First-principles data

According to r²SCAN+rVV10, CuMg₃AlTe₅(011) (space group C222) has an ionization potential of 5.29 eV.